Q: What does revPBE give for Sc<sub>2</sub>Ru<sub>3</sub>Fe<sub>3</sub>C<sub>2</sub> [P-4m2, #115]?
A: The volume is 13 Å³/atom.

Q: What does PBEsol give for ReMoO<sub>6</sub> [Pmm2, #25]?
A: The volume is 14 Å³/atom.